Computed values

r2SCAN run on Nb2N [P-31m], interstitial Cl, most stable site, Cl takes a site of N and pushes that atom out, Cl next to 6 Nb and 1 N, host N displaced off the lattice sites finished: shortest chlorine-niobium distance = 2.34 Å, shortest chlorine-nitrogen distance = 2.71 Å, off-centre distance of chlorine from the closest ideal nitrogen site (vacated) = 0.23 Å